First-principles data

Task: estimate the r2SCAN+D4 result for neutral He_i in hexagonal Sr4OCl6 (space group #186) (44-atom host supercell, chemical potentials taken from the elemental phases).
Answer: defect formation enthalpy ΔHf 0.12 eV

Q: What does DFT (r2SCAN) give for Ti_Mo (next to 12 Fe and 4 Mo) in trigonal ScMo3Fe8 (space group #156) (1/9 substitution) (remark: doubtful)?
A: The DOS within ~0.4 eV of EF is 0.828 states/eV per atom, the spin polarization P close to the Fermi level is 19.41 %, the net spin magnetic moment per cell is 55.44 μ_B and the max. atomic spin moment ms is 2.727 μ_B.

Task: estimate the DFT-PBEsol result for Al_Si (site 4 of 7) in trigonal GeSi7C7Sn (space group #156) (1/21 substitution).
Answer: ΔE_sub -1.10 eV

Q: What does MS2 give for neutral V_N in hexagonal MoN (space group #194) (supercell of 32 atoms, under nitrogen-rich conditions) (remark: doubtful: it includes the strain energy of another functional's geometry)?
A: The defect formation enthalpy ΔHf is 1.43 eV.

Task: estimate the PET-MAD-S 1.6 (machine-learned potential) result for triclinic ordered Sr0.7Ca0.3 (space group #2).
Answer: atomic volume 52.5 A^3/atom

Q: What does r2SCAN+SOC give for the (100) monoclinic Pd5Au7 surface (space group #12) (12.8 Å thick)?
A: The DOS within ~0.2 eV of EF is 0.530 states/eV per atom.

Task: estimate the hybrid DFT (HSE06) result for monoclinic Sb2AsS2 (space group #12).
Answer: computed widest DOS gap near the Fermi level EF 0.653 eV and computed E_LUMO − E_HOMO 0.653 eV

Q: What does DFT (LDA) give for the (100) tetragonal NpPd2Ge2 surface (space group #139) (4.1 Å thick)?
A: The surface energy γ is 1.54 J/m^2.

Q: What does r2SCAN+rVV10 give for Zn_Al in tetragonal Ni2AlO4 (space group #141) (1/4 substitution)?
A: The ΔE_sub is 4.19 eV.

Task: estimate the PBEsol+D3(BJ) result for S_N (site 1 of 5) in trigonal InAl5N5As (space group #156) (1/15 substitution) (remark: doubtful: it includes the strain energy of another functional's geometry).
Answer: ΔE_sub 1.95 eV

Task: estimate the DFT (r2SCAN) result for the (101) tetragonal Sn4SbAs2 surface (space group #121) (10.5 Å thick).
Answer: DOS within ~0.2 eV of EF 0.526 states/eV per atom

Q: What does DFT (LDA) give for In_Si (site 2 of 2) in trigonal Pd2Si (space group #157) (1/9 substitution)?
A: The DOS within ~0.4 eV of EF is 0.259 states/eV per atom.

Task: estimate the DFT (r2SCAN) result for tetragonal Hf2FePtSb2 (space group #122) (remark: without LO-TO splitting).
Answer: top zone-centre optical mode 262 cm-1

Q: What does DFT (r2SCAN) give for neutral V_Al (site 3 of 3) in monoclinic In4Al3P5Sb2 (space group #8) (42-atom host supercell, chemical potentials taken from the elemental phases) (remark: doubtful)?
A: The defect formation enthalpy ΔHf is 3.47 eV.

Q: What does DFT (r2SCAN) give for neutral V_Al (next to 8 Al and 4 Ga) in monoclinic Ga5Al7 (space group #12) (supercell of 36 atoms, under aluminum-rich conditions)?
A: The defect formation enthalpy ΔHf is 0.00 eV.

Task: estimate the DFT-PBEsol result for neutral Ta_Mo (site 1 of 5) in rhombohedral Ta3Mo5 (space group #160) (32 atoms per supercell).
Answer: DOS within ~0.4 eV of EF 0.582 states/eV per atom

Q: What does hybrid DFT (HSE06) give for the (010) surface of YScTe3 (space group P21/m) (4.2 Å film)?
A: The electron affinity χ is 4.02 eV.

Task: estimate the MACE-MPA-0 (machine-learned potential) result for the (010) monoclinic Pd4CuSn surface (space group #12) (8.6 Å thick).
Answer: surface energy γ 1.30 J/m^2

Q: What does DFT (r2SCAN) give for N_O (next to 6 Mg) in tetragonal Mg6MnFeO8 (space group #123) (1/16 substitution)?
A: The DOS within ~0.4 eV of EF is 0.088 states/eV per atom, the spin polarization P close to the Fermi level is 99.39 %, the net spin magnetic moment per cell is 1 μ_B and the max. atomic spin moment ms is 4.225 μ_B.

Q: What does DFT (r2SCAN) give for Ni_Co (next to 6 Co, 2 Ge and 3 Si) in trigonal Co7Ge3Si (space group #156) (1/21 substitution)?
A: The unit-cell edge length a is 3.913 angstrom, the unit-cell parameter c is 9.941 angstrom, the average of the 11 shortest interatomic distances from the doping site is 2.481 angstrom and the volume change per atom is -0.211 %.

Q: What does GAM give for a neutral H interstitial in BaLa2RuO6 (space group R-3) (40-atom cell)?
A: The net spin magnetic moment per cell is 7 μ_B and the max. atomic spin moment ms is 1.561 μ_B.

Task: estimate the PET-MAD-S 1.6 (machine-learned potential) result for triclinic ordered Cu2CdSi0.5Ge0.5Se2Te2 (space group #1).
Answer: incompressibility 55 GPa

Q: What does DFT (r2SCAN) give for the (100) tetragonal Mg2AgAlS4 surface (space group #121) (14.2 Å thick)?
A: The ionisation energy is 6.50 eV.

Task: estimate the DFT (LDA) result for Sb_Se (site 3 of 4) in orthorhombic TiMo3Se8 (space group #25) (1/16 substitution) (remark: doubtful: it includes the strain energy of another functional's geometry).
Answer: ΔE_sub 1.88 eV

Q: What does hybrid DFT (HSE06) give for the (111) surface of Rb2PoBr6 (space group Fm-3m) (12.5 Å film)?
A: The electron affinity χ is 3.55 eV.

Task: estimate the DFT (r2SCAN) result for a film, in (11-20) orientation, of LaNiSi2 (~8 Å thick, indexed on the ordered crystal's axes, outermost La replaced by Y).
Answer: electron work function 4.11 eV

Q: What does hybrid DFT (HSE06) give for Cd substituting for Al in MnAl12 (space group Im-3) (1 in 24)?
A: The ΔE_sub is 0.81 eV.

Task: estimate the PET-MAD-S 1.6 (machine-learned potential) result for orthorhombic Ca8Zn6CdIn (space group #65) (remark: doubtful).
Answer: alloy formation enthalpy from the I4/mmm parent compounds Ca4Zn3In and Ca4Zn3Cd 0.267 meV atom⁻¹

Q: What does HSE06+D3(BJ) give for a free-standing 2D crystal of monoclinic TiSnSe4 (space group #12) (4 monolayers)?
A: The computed VBM–CBM gap is 0.00 eV.

Task: estimate the r2SCAN+SOC result for a neutral Pd vacancy (9-fold site) in SrPd3Si (space group P4/nmm) (40-atom cell).
Answer: DOS within ~0.4 eV of EF 0.399 states/eV per atom

Q: What does DFT (r2SCAN) give for Se_S (site 3 of 5) in a sheet of Mo3S5Te (1/15 substitution) (remark: doubtful)?
A: The ionisation energy is 5.42 eV.

Q: What does optB88-vdW give for orthorhombic Cd2HgTe3 (space group #31) (remark: doubtful: it includes the strain energy of another functional's geometry)?
A: The formation energy per atom is -0.30 eV atom⁻¹.